A C atom (in C4H11N; bonded to 3 H and C; one of 3 alike) of reacted tBuNH2 (bonded to the surface, from which Cl came loose) on Cl/Si(100)-(2×1) (1 ML, one Cl per dimer atom) (0.85 nm⁻² coverage) was studied in PBEsol ΔSCF on r2SCAN+rVV10 geometries (remark: not checked against measurements; other products may be lower), where its core-level C 1s binding-energy shift (relative to C bonded to 3 H and C in gaseous tBuNH2) equals -0.15 eV.
Within r2SCAN+rVV10//rev-vdW-DF2, the reaction N2O* → NO* + N* on Mo(110) precovered with 1.1 PhMe per nm² (1.75 nm² cell) (remark: not checked against measurements; an adsorbed state may be short-lived; it may split as it lands) is found to have a reaction energy for separately adsorbed reactants and products of -2.85 eV.
AlN:Mg,Hf (16.7 and 16.7 cat%, respectively), layered hexagonal structure with the layers fixed flat (in-plane lattice fixed to that of wurtzite (0001) at +3% biaxial strain, one Al32Mg8Hf8N48 special quasirandom structure) was studied in r2SCAN+rVV10 (remark: not checked against measurements), where its a-axis lattice parameter equals 3.333 Å and its lattice constant c equals 4.372 Å.
A C atom (bonded to 3 H and Si; one of 3 alike) of intact adsorbed SiMe3(NMe2) on hydroxylated (0001) slab of wurtzite ZnO (bridging OH: 5.6 nm⁻²) (0.92 nm⁻² coverage) was studied in r2SCAN+rVV10 (remark: the slab has an unscreened polarization field; a bond of the surface opens), where its C–H bond length equals 1.09 Å, its C–Si bond length equals 1.86 Å and its height relative to the topmost heavy atom of the surface before adsorption equals 2.2 Å.